{"compound": "Pt2B (platinum boride)", "space_group": "Fddd, #70", "method": "r²SCAN", "plasma frequency [eV]": 5.58, "Fermi velocity v_F (rms) [×10⁵ m/s]": 7.57, "ρλ [×10⁻¹⁶ Ω m²]": 13.1, "minimum plasma energy ħω_p [eV]": 5.42, "Drude plasma energy (maximum over directions) [eV]": 5.87, "ρ × λ (best axis) [×10⁻¹⁶ Ω m²]": 13.0}
{"compound": "Sc8Ni2In intermetallic", "space_group": "C2/m, #12", "method": "r²SCAN", "plasma frequency [eV]": 1.64, "Fermi velocity v_F (rms) [×10⁵ m/s]": 1.62, "ρλ [×10⁻¹⁶ Ω m²]": 33.5, "minimum plasma energy ħω_p [eV]": 1.26, "Drude plasma energy (maximum over directions) [eV]": 1.91, "ρ × λ (best axis) [×10⁻¹⁶ Ω m²]": 26.0}
{"compound": "Cu2CrTe4 (copper chromium telluride)", "space_group": "I-42m, #121", "method": "r2SCAN+rVV10", "plasma frequency [eV]": 1.90, "Fermi velocity v_F (rms) [×10⁵ m/s]": 3.05, "ρλ [×10⁻¹⁶ Ω m²]": 43.4, "minimum plasma energy ħω_p [eV]": 0.99, "Drude plasma energy (maximum over directions) [eV]": 2.22, "ρ × λ (best axis) [×10⁻¹⁶ Ω m²]": 32.0}
{"compound": "V2NiAu intermetallic", "space_group": "P4/mmm, #123", "method": "r²SCAN", "plasma frequency [eV]": 3.60, "Fermi velocity v_F (rms) [×10⁵ m/s]": 2.68, "ρλ [×10⁻¹⁶ Ω m²]": 11.0, "minimum plasma energy ħω_p [eV]": 3.41, "Drude plasma energy (maximum over directions) [eV]": 3.70, "ρ × λ (best axis) [×10⁻¹⁶ Ω m²]": 10.1}
{"compound": "V2WIr5", "space_group": "Pbam", "method": "r²SCAN", "plasma frequency [eV]": 4.43, "Fermi velocity v_F (rms) [×10⁵ m/s]": 4.36, "ρλ [×10⁻¹⁶ Ω m²]": 12.2, "minimum plasma energy ħω_p [eV]": 3.50, "Drude plasma energy (maximum over directions) [eV]": 5.37, "ρ × λ (best axis) [×10⁻¹⁶ Ω m²]": 8.08}
{"compound": "La2Ni3CuSi4 (lanthanum nickel copper silicide)", "space_group": "P-4m2, #115", "method": "r²SCAN", "plasma frequency [eV]": 4.56, "Fermi velocity v_F (rms) [×10⁵ m/s]": 5.38, "ρλ [×10⁻¹⁶ Ω m²]": 13.0, "minimum plasma energy ħω_p [eV]": 3.45, "Drude plasma energy (maximum over directions) [eV]": 5.02, "ρ × λ (best axis) [×10⁻¹⁶ Ω m²]": 10.8}
{"compound": "Li7Sn2 intermetallic", "space_group": "Cmmm, #65", "method": "r²SCAN", "plasma frequency [eV]": 2.49, "Fermi velocity v_F (rms) [×10⁵ m/s]": 5.43, "ρλ [×10⁻¹⁶ Ω m²]": 48.7, "minimum plasma energy ħω_p [eV]": 1.21, "Drude plasma energy (maximum over directions) [eV]": 3.49, "ρ × λ (best axis) [×10⁻¹⁶ Ω m²]": 28.5}
{"compound": "CrAu8Zn2 intermetallic", "space_group": "C2/m, #12", "method": "r²SCAN", "plasma frequency [eV]": 6.17, "Fermi velocity v_F (rms) [×10⁵ m/s]": 9.07, "ρλ [×10⁻¹⁶ Ω m²]": 12.3, "minimum plasma energy ħω_p [eV]": 5.92, "Drude plasma energy (maximum over directions) [eV]": 6.54, "ρ × λ (best axis) [×10⁻¹⁶ Ω m²]": 11.3}
{"compound": "Rh2NbGe (rhodium niobium germanide)", "space_group": "I4/mmm, #139", "method": "r²SCAN", "plasma frequency [eV]": 4.31, "Fermi velocity v_F (rms) [×10⁵ m/s]": 4.52, "ρλ [×10⁻¹⁶ Ω m²]": 12.8, "minimum plasma energy ħω_p [eV]": 4.27, "Drude plasma energy (maximum over directions) [eV]": 4.39, "ρ × λ (best axis) [×10⁻¹⁶ Ω m²]": 11.9}
{"compound": "Ba3Mg4Au4 intermetallic", "space_group": "I-43m, #217", "method": "r²SCAN", "plasma frequency [eV]": 3.56, "Fermi velocity v_F (rms) [×10⁵ m/s]": 4.52, "ρλ [×10⁻¹⁶ Ω m²]": 19.5}
{"compound": "TaNb3Ru4", "space_group": "P4/mmm", "method": "r²SCAN", "plasma frequency [eV]": 5.42, "Fermi velocity v_F (rms) [×10⁵ m/s]": 4.53, "ρλ [×10⁻¹⁶ Ω m²]": 8.36, "minimum plasma energy ħω_p [eV]": 4.97, "Drude plasma energy (maximum over directions) [eV]": 5.63, "ρ × λ (best axis) [×10⁻¹⁶ Ω m²]": 8.19}
{"compound": "CsSe2", "space_group": "C2/c", "method": "r2SCAN+rVV10", "plasma frequency [eV]": 1.36, "Fermi velocity v_F (rms) [×10⁵ m/s]": 5.88, "ρλ [×10⁻¹⁶ Ω m²]": 167, "minimum plasma energy ħω_p [eV]": 0.41, "Drude plasma energy (maximum over directions) [eV]": 2.22, "ρ × λ (best axis) [×10⁻¹⁶ Ω m²]": 66.4}